Simulation summary

[r²SCAN] fcc Rh Σ3(112)[1-10] symmetrical tilt grain boundary with Zr solute, one solute atom per 0.71 nm² (remark: this method missed its lab check): segregation energy from a substitutional site in bulk Rh (negative if bound) (most stable site) = -0.36 eV